formula & system & method & remark & stable charge state throughout the Si band gap [e] \\
\hline
regular Si-Si bond with added 2 H near the interface of SiO2 on Si(001) & 0.2 Å from interface 2 on the amorphous SiO₂ side & HISS & one site in one model; shallow levels aren't counted & 0.00 \\